First-principles data

Compound	Symmetry	Theory	Result
In2MgSiO6	R-3	SCAN+rVV10	calculated E_g (direct) 2.794 eV
YCuIn3	I4mm	r2SCAN	formation energy from the elements -0.35 eV per atom
HfScN	P-6m2	LDA	volume per atom 14.7 A^3/atom
RhPd3	I4/mmm	PBEsol	average Fermi velocity 2.682 10⁵ m/s; spin polarization around the Fermi energy 3.11 %; direction-averaged ρλ 5.102 10⁻¹⁶ Ω m²; in-plane ρλ product 4.764 10⁻¹⁶ Ω m²; (ρλ)_c 5.947 10⁻¹⁶ Ω m²